{"formula": "MoCp(CO) adsorbed on Mo(321)", "xc": "rev-vdW-DF2", "shortest adsorbate-surface Mo-Mo bond length [Å]": 2.66, "shortest adsorbate-to-substrate C–Mo bond distance [Å]": 2.18, "shortest adsorbate-to-substrate O–Mo bond distance [Å]": 2.16, "length of the longest Mo-C bond within the adsorbed species [Å]": 2.38, "longest C–C bond in the adsorbed species [Å]": 1.43, "carbon–oxygen bond length in the adsorbate [Å]": 1.42}
{"formula": "Mo(CH3NCH2)(N(CH3)2) adsorbed on Mo/N-terminated β-Mo2N(001)", "xc": "rev-vdW-DF2", "shortest adsorbate-surface Mo-Mo bond length [Å]": 2.42, "shortest adsorbate-to-substrate N–Mo bond distance [Å]": 2.17, "length of the longest Mo-C bond within the adsorbed species [Å]": 2.49, "molybdenum–nitrogen bond length in the adsorbate [Å]": 2.09, "length of the longest C-N bond within the adsorbed species [Å]": 1.47, "molybdenum–hydrogen bond length in the adsorbate [Å]": 2.06}